In2SiS (I-42d) by DFT-PBEsol → cell volume per atom 26.8 A^3/atom
Ag2In4Ni2Bi3Sb (C2) by MACE-MPA-0 (machine-learned potential) → cell volume per atom 23.0 A^3/atom